Calculated properties

HSE06 run on Br6In2KTi (P-1) finished: calculated direct gap Eg^dir = 2.43 eV